Calculated properties

Within r2SCAN, GdAcUO6 (P21/m) is found to have a magnetic moment of 0.00 μ_B/atom.